Calculated properties

C (Fd-3m), B on C's site next to O on C's site, charge -2, spin 1/2, about C1 symmetry, nucleus: C with 4 C at 1.47 to 1.55 Å, 1.47 Å from the atom with the most spin, the lower in isotropic coupling's size of 2 such; DD-PBE0 on HSE06 geometries; A_iso(¹³C): -22.9 MHz; b(¹³C) (where A∥ = a + 2b): 0.98 MHz; net spin within the atom's Voronoi cell: -0.004 electrons
3C-SiC (F-43m), Cu on Si's site, 3C polytype, charge 0, spin 3/2, about Td symmetry, nucleus: C with 3 Si at 1.86 Å and 1 Cu at 2.01 Å, 2.01 Å from the atom with the most spin, mean of 4 alike; HSE06; A_iso(¹³C): 21.1 MHz; b(¹³C) (where A∥ = a + 2b): 11.8 MHz; net spin within the atom's Voronoi cell: 0.410 electrons; s contribution to the site's PAW-sphere spin magnetisation: 0.016 electrons; PAW-sphere p spin population of the atom: 0.221 electrons
bixbyite In2O3 (Ia-3), fluorine at the oxygen position complexed with carbon at the oxygen position, charge 0, spin 1/2, about C1 symmetry, nucleus: C with 4 In at 2.11 to 2.33 Å, part of the defect and with the most spin; r²SCAN on HSE06 geometries (remark: this charge is never the stable one; in a test radical the isotropic part was over 25% off the all-electron value); A_iso(¹³C): 109 MHz; b(¹³C) (where A∥ = a + 2b): 56.2 MHz
α-Al2O3, fluorine at the oxygen position complexed with carbon at the aluminum position, charge +3, spin 1/2, about C1 symmetry, nucleus: C with 3 O at 1.29 to 1.30 Å, part of the defect, 2.85 Å from the atom with the most spin; PBEsol on HSE06 geometries; A_iso(¹³C): -0.28 MHz; b(¹³C) (where A∥ = a + 2b): 0.60 MHz; net spin within the atom's Voronoi cell: 0.000 electrons